Computed values

Formula	Space group	Case	Theory	Remark	Result	expt.
TaV5C3	R3	in the unit cell of TaNb5C3	HSE	-	density of states within about 0.2 eV of the Fermi level 0.506 states/eV per atom	-
K3HCl2	P-3m1	-	HSE	-	calculated smallest direct gap 5.296 eV	-
La2CuGaAl6	P4mm	-	GGA-PBEsol	-	shear modulus (Hill average) 50.57 GPa; Young's modulus (Hill average) 125.8 GPa; elastic constant C11 138.9 GPa; elastic constant C12 42.54 GPa; elastic constant C13 60.04 GPa; elastic constant C33 134.2 GPa	-
Mo2TiSi3	Amm2	+1.5% strain applied along the [010] axis	r²SCAN	-	volume 14.3 Å³/atom	-
K3Sb	P63/mmc	-	HSE	-	calculated smallest direct gap 0.922 eV	band gap 1.1 eV (hexagonal, Na3As type, n-type)
VNi	Cmmm	-	vdW-DF2	-	calculated band gap 0.00 eV	-
lithium azide	I4/mcm	-	GGA-PBEsol	-	energy of formation -0.10 eV/atom	LiN3 (C2/m): formation enthalpy 10.8 kJ/mol (298 K)
CdGe2SeTe2	P3m1	-	r²SCAN50	doubtful: the k-mesh, or the interpolation on it, may be too coarse	calculated band gap 1.97 eV	-
KTO	R-3	-	HSE06+BSE	-	binding energy of the lowest direct exciton 1.663 eV; energy of the lowest bright exciton 4.701 eV; refractive index at 589 nm with excitons 1.938	KTaO3 (cubic, Pm-3m): refractive index 2.24 (single crystal, at 623 nm)
magnesium nitride	P6_3/mmc	-	GGA-PBEsol	-	volume 12.6 Å³/atom	-
Ca2CuO2Cl	R-3m	-	WC	-	calculated band gap 2.74 eV	-
CoNiAgIr	Pmm2	on the lattice of CoNiAgCu	r²SCAN	without LO-TO splitting	top optical phonon 309 cm-1	-
BaHOCl	P63mc	on the lattice of BaHOBr	HSE	-	calculated band gap 6.18 eV	-
MgY2Ag	Fm-3m	-	PET-OMat-S (machine-learned potential)	-	lowest optical phonon at the zone centre (negative if imaginary) 71.09 cm⁻¹	-
Sc3MoRu4	P4/mmm	-	GGA-PBEsol	-	bulk modulus 181 GPa	-
ScPdCoGa	F-43m	-	SevenNet-0 (machine-learned potential)	not the ground state	elastic constant C11 126.0 GPa; elastic constant C12 133.7 GPa; elastic constant C44 24.85 GPa	-